TiVCSi (space group #164) (-2.4% uniaxial deformation along [0001]) was studied in LDA (VWN), where its D(E) averaged from about 0.2 eV below to about 0.2 eV above EF equals 0.450 states/eV per atom.

Within PBEsol, PdAgZnGa (space group #216) is found to have a D(E) averaged from about 0.2 eV below to about 0.2 eV above EF of 0.293 states/eV per atom, a Fermi-surface average of vF of 11.30 10⁵ m/s, a Hill-averaged shear modulus GH of 28.52 GPa, a VRH-averaged elastic modulus E of 80.01 GPa, an elastic stiffness coefficient c11 of 147.7 GPa and an elastic stiffness coefficient c12 of 131.9 GPa.